{"compound": "the gas-phase oxidative addition Ru(cymene) + PH3 → RuH(cymene)(PH2)", "system": "cymene: p-cymene", "method": "r²SCAN-D4//ωB97X-D3(BJ) (ωB97X-V for some structures)", "remark": "the same calculation in ωB97M-V missed its lab check on transition metals' reaction enthalpies", "298 K reaction enthalpy [kJ mol⁻¹]": -262.4}
{"compound": "the gas-phase ligand exchange BHBr2 + BH3 → BH2Br + BH2Br", "method": "r²SCAN-D4//ωB97X-D3(BJ)", "remark": "not checked against measurements", "298 K reaction enthalpy [kJ mol⁻¹]": -11.9}
{"compound": "the gas-phase ligand exchange SnCl2 + Al(N(CH3)2)3 → Sn(N(CH3)2)Cl + Al(N(CH3)2)2Cl", "method": "ωB97M-V//ωB97X-D3(BJ)", "remark": "not checked against measurements", "298 K reaction enthalpy [kJ mol⁻¹]": -8.1, "ΔrG(100 °C, 1 bar) [kJ mol⁻¹]": -13.8, "ΔrG(200 °C, 1 bar) [kJ mol⁻¹]": -15.4, "ΔrG(300 °C, 1 bar) [kJ mol⁻¹]": -17.1, "ΔrG(400 °C, 1 bar) [kJ mol⁻¹]": -18.8}
{"compound": "gas-phase ligand-exchange reaction SiBr₄ + BCl₃ → SiBr₃Cl + BBrCl₂", "method": "r²SCAN-D4//ωB97X-D3(BJ)", "remark": "not checked against measurements", "298 K reaction enthalpy [kJ mol⁻¹]": 5.3}
{"compound": "the gas-phase ligand exchange Ni(CH2CHCH2)Cp + SiH(CH3)3 → NiHCp + Si(CH2CHCH2)(CH3)3", "method": "r²SCAN-D4//ωB97X-D3(BJ)", "remark": "not checked against measurements", "298 K reaction enthalpy [kJ mol⁻¹]": 131.2}
{"compound": "the gas-phase protolysis SiH(CH3)2(NH2) + NH3 → SiH(CH3)(NH2)2 + CH4", "method": "r²SCAN-D4//ωB97X-D3(BJ)", "298 K reaction enthalpy [kJ mol⁻¹]": -66.8}
{"compound": "the gas-phase protolysis VCl4 + HI → VCl3I + HCl", "method": "PW6B95-D3(BJ)//ωB97X-D3(BJ)", "remark": "the same calculation in ωB97M-V missed its lab check on transition metals' reaction enthalpies", "298 K reaction enthalpy [kJ mol⁻¹]": -1.2}
{"compound": "protonolysis reaction Ta(CH₃O)(CH₃)₂Cl₂(g) + CH₃OH(g) → Ta(CH₃O)₂(CH₃)Cl₂(g) + CH₄(g)", "method": "CCSD(T)//ωB97X-D3(BJ)", "remark": "the same calculation in ωB97M-V missed its lab check on transition metals' reaction enthalpies", "298 K reaction enthalpy [kJ mol⁻¹]": -169.3}
{"compound": "the gas-phase oxidative addition Pt(CH3)2(cod) + GeH4 → PtH(GeH3)(CH3)2(cod)", "system": "cod: 1,5-cyclooctadiene", "method": "PW6B95-D3(BJ)//ωB97X-D3(BJ)", "remark": "the same calculation in ωB97M-V missed its lab check on transition metals' reaction enthalpies; the path may end in a higher isomer of the product", "298 K reaction enthalpy [kJ mol⁻¹]": 21.4}
{"compound": "TaBr₅ + GeH₃ → TaBr₄ + GeH₃Br (abstraction, gas phase)", "method": "ωB97M-V//ωB97X-D3(BJ)", "remark": "this method missed its lab check on transition metals' reaction enthalpies; strong spin-orbit coupling is left out", "298 K reaction enthalpy [kJ mol⁻¹]": -93.0, "ΔrG(100 °C, 1 bar) [kJ mol⁻¹]": -99.0, "ΔrG(200 °C, 1 bar) [kJ mol⁻¹]": -100.4, "ΔrG(300 °C, 1 bar) [kJ mol⁻¹]": -101.6, "ΔrG(400 °C, 1 bar) [kJ mol⁻¹]": -102.7}
{"compound": "gas-phase ligand exchange Co(tmeda)Cl2 + Zn(C2H5)2 → Co(tmeda)(C2H5)Cl + Zn(C2H5)Cl", "system": "tmeda: tetramethylethylenediamine", "method": "r²SCAN-D4//ωB97X-D3(BJ)", "remark": "not checked against measurements", "298 K reaction enthalpy [kJ mol⁻¹]": 31.6}
{"compound": "protolysis of Al(N(CH₃)₂)3 by CH₃SH in the gas phase, giving Al(N(CH₃)₂)2(CH₃S) and HN(CH₃)₂", "method": "PBE0-D3(BJ)//ωB97X-D3(BJ)", "298 K reaction enthalpy [kJ mol⁻¹]": -22.4}
{"compound": "gas-phase oxidative addition Rh(EtCp) + CH4 → RhH(EtCp)(CH3)", "method": "r²SCAN-D4//ωB97X-D3(BJ)", "remark": "the same calculation in ωB97M-V missed its lab check on transition metals' reaction enthalpies", "298 K reaction enthalpy [kJ mol⁻¹]": -100.8}
{"compound": "the gas-phase ligand exchange CuCl + Ga(CH3)3 → Cu(CH3) + Ga(CH3)2Cl", "method": "PBE0-D3(BJ)//ωB97X-D3(BJ)", "remark": "not checked against measurements", "298 K reaction enthalpy [kJ mol⁻¹]": -10.9}
{"compound": "the gas-phase protolysis WOF4 + CH3CH(CH3)OH → WO(CH3CH(CH3)O)F3 + HF", "method": "r²SCAN-D4//ωB97X-D3(BJ)", "remark": "the same calculation in ωB97M-V missed its lab check on transition metals' reaction enthalpies", "298 K reaction enthalpy [kJ mol⁻¹]": -1.3}
{"compound": "gas-phase protolysis Ta((CH3)3CN)(N(CH3)2)3 + CH3OH → Ta((CH3)3CN)(N(CH3)2)2(CH3O) + HN(CH3)2", "method": "PBE0-D3(BJ)//ωB97X-D3(BJ)", "remark": "the same calculation in ωB97M-V missed its lab check on transition metals' reaction enthalpies", "298 K reaction enthalpy [kJ mol⁻¹]": -55.5}
{"compound": "gas-phase ligand-exchange reaction IrCl(CO)₃ + AlI₃ → IrI(CO)₃ + AlClI₂", "method": "CCSD(T)//ωB97X-D3(BJ)", "remark": "not checked against measurements", "298 K reaction enthalpy [kJ mol⁻¹]": -48.9}
{"compound": "gas-phase ligand-exchange reaction WH₃Cl₃ + AlH₃ → WH₄Cl₂ + AlH₂Cl", "method": "PBE0-D3(BJ)//ωB97X-D3(BJ)", "remark": "not checked against measurements", "298 K reaction enthalpy [kJ mol⁻¹]": -53.0}
{"compound": "addition reaction MoOCl₄ + HBr → Mo(OH)BrCl₄ in the gas phase", "method": "ωB97M-V//ωB97X-D3(BJ)", "remark": "not checked against measurements", "298 K reaction enthalpy [kJ mol⁻¹]": 88.1, "ΔrG(100 °C, 1 bar) [kJ mol⁻¹]": 139.3, "ΔrG(200 °C, 1 bar) [kJ mol⁻¹]": 153.4, "ΔrG(300 °C, 1 bar) [kJ mol⁻¹]": 167.5, "ΔrG(400 °C, 1 bar) [kJ mol⁻¹]": 181.4}
{"compound": "gas-phase ligand-exchange reaction ZrH₃Cl + BH₃ → ZrH₄ + BH₂Cl", "method": "PW6B95-D3(BJ)//ωB97X-D3(BJ)", "remark": "not checked against measurements", "298 K reaction enthalpy [kJ mol⁻¹]": 123.8}
{"compound": "protolytic cleavage of a ligand from Ti(CH₃)Cl₃ by CH₃CH(CH₃)OH yielding Ti(CH₃CH(CH₃)O)(CH₃)Cl₂ and HCl in the gas phase", "method": "r²SCAN-D4//ωB97X-D3(BJ)", "remark": "the same calculation in ωB97M-V missed its lab check on transition metals' reaction enthalpies", "298 K reaction enthalpy [kJ mol⁻¹]": -12.8}
{"compound": "IrCl(CO)₂ + HI → IrHClI(CO)₂ (gas phase, oxidative addition)", "method": "PW6B95-D3(BJ)//ωB97X-D3(BJ)", "remark": "the same calculation in ωB97M-V missed its lab check on transition metals' reaction enthalpies", "298 K reaction enthalpy [kJ mol⁻¹]": -119.6}
{"compound": "gas-phase addition reaction Rh[MeC(NMe)2](CO)₂ + SiH₂Cl₂ → RhH[MeC(NMe)2](SiHCl₂)(CO)₂", "system": "Me-amd: N,N'-dimethylacetamidinate", "method": "PW6B95-D3(BJ)//ωB97X-D3(BJ)", "remark": "the same calculation in ωB97M-V missed its lab check on transition metals' reaction enthalpies", "298 K reaction enthalpy [kJ mol⁻¹]": -28.7}
{"compound": "the gas-phase oxidative addition W(CO)5 + HF → WHF(CO)5", "method": "r²SCAN-D4//ωB97X-D3(BJ)", "remark": "the same calculation in ωB97M-V missed its lab check on transition metals' reaction enthalpies; the path may end in a higher isomer of the product", "298 K reaction enthalpy [kJ mol⁻¹]": -58.0}